Simulation summary

Within r2SCAN+rVV10, a freestanding HfO2 membrane with (001) faces and 6 cation layers, derived from the monoclinic P21/c polymorph (2×1 surface cell, unpassivated surfaces, 1 La_Hf and 1 F_O co-doping per 53 Å² supercell, dopants in the first (outermost) cation layer) (remark: not checked against measurements; the k-mesh can miss a band edge) is found to have an ionisation energy (face near the dopants) of 6.36 eV, an ionisation energy (far face) of 7.40 eV, an electron affinity (face near the dopants) of 2.18 eV, an electron affinity (far face) of 3.21 eV and a calculated band gap (counting any surface states) of 4.18 eV.

Within HSE06, vanadium (V, which isn't a vacancy) on Si's site in 3C-SiC in F-43m (3C polytype, charge 0, spin 1/2, about D2d symmetry, nucleus: Si with 4 C at 1.88 to 1.89 Å, 3.09 Å from the atom with the most spin, mean of 4 alike) (remark: the isotropic part lacks core polarization) is found to have a principal ²⁹Si hyperfine value (smallest in size) of 0.25 MHz, a principal ²⁹Si hyperfine value (middle in size) of -0.47 MHz and a principal ²⁹Si hyperfine value (largest in size) of -1.35 MHz.

the F-43m InSb host with magnesium incorporated at 6.25% of the indium lattice positions (9.0×10²⁰ cm⁻³) (non-SOC calculation, ordered array of charge-neutral dopants, undoped r2SCAN+rVV10 cell parameters) was studied in TASK on r2SCAN geometries (remark: not checked against measurements), where its Fermi level below the valence band edge equals 0.303 eV and its Fermi level below the conduction band edge equals 0.894 eV.

The (0001) surface of bismuth(III) telluride (Bi2Te3) in R-3m, no. 166 (tetradymite structure, 21.0 Å slab, relaxed in the 1×1 cell, cut between atomic planes 2.97 Å apart, with Te outermost on both sides, for the outermost Te atom) was studied in r2SCAN+rVV10, where its outward displacement from the bulk site equals 0.00 Å, its lateral displacement from the bulk site equals 0.00 Å, its Bader charge equals -0.45 e and its shortest Te-Bi distance equals 3.06 Å.